Calculated properties

formula	symmetry	case	theory	result
Fe7Ni2	-	(0001) film, about 7 Å thick ({111} on the underlying cubic axes)	DFT (LDA)	work function 4.4 eV
BrCl₃Cs₂I₂Sn	Fmm2	-	DFT-PBEsol	mean electron mass 0.35 electron masses